crystal & space group & system & functional & remark & surface energy γ [J m-2] & observed \\
\hline
ZnAl2 & Immm & (001) surface, 8.5 Å film & PBEsol & - & 1.07 & - \\
Pd & Fm-3m & (110) surface, 11.1 Å film & MEAM (force field) & - & 1.73 & Pd (fcc, Fm-3m): mean surface energy = 2.1 J/m² \\
F1 H4 N1 & No. 186 & (10$\bar{1}$0) face, 7.5 Å film & r2SCAN & - & 0.20 & - \\
Hg2 S4 Se1 Zn3 & No. 44 & (010) face, 7.9 Å film & PET-OMAD-S (machine-learned potential) & - & 0.34 & - \\
zinc-blende aluminium phosphide & No. 216 & (110) face, 15.5 Å film & PBE & - & 0.90 & - \\
LiNiO$_2$ (lithium nickelate) & No. 141 & (001) face, 8.3 Å film & PBE & - & 1.19 & - \\
corundum-type indium(III) oxide & - & (0001) face, 9.7 Å film & PW91 & doubtful: it includes the strain energy of another functional's geometry & 1.10 & - \\
rock-salt cesium chloride & - & (001) face, 13.8 Å film & PBE & - & 0.09 & - \\
wurtzite cadmium selenide & - & (10$\bar{1}$0) face, 11.4 Å film & WC & doubtful: it includes the strain energy of another functional's geometry & 0.36 & - \\
2H-aluminum nitride & - & (10$\bar{1}$0) face, 10.8 Å film & PBE+D3(BJ) & doubtful: it includes the strain energy of another functional's geometry & 2.61 & - \\
Ni1 Te2 Zn1 & No. 164 & (10$\bar{1}$0) face, 11.0 Å film & PBEsol & - & 0.40 & - \\
Ge1 Ni2 Si1 & No. 4 & (100) face, 9.2 Å film & PBEsol & - & 0.76 & - \\
CsCl-type cesium auride & No. 221 & (110) face, 9.3 Å film & PBEsol & doubtful: it includes the strain energy of another functional's geometry & 0.17 & - \\
TaIrSi & Pnma & (010) surface, 7.6 Å film & PBE & - & 2.83 & - \\
Al1 As1 Ga1 Sb1 & No. 156 & (11$\bar{2}$0) face, 8.4 Å film & PBEsol & doubtful: it includes the strain energy of another functional's geometry & 0.54 & - \\
K$_2$MnF$_4$ (potassium tetrafluoromanganate(II)) & No. 139 & (001) face, 6.6 Å film & MACE-MPA-0+D3(BJ) (machine-learned potential) & - & 0.26 & - \\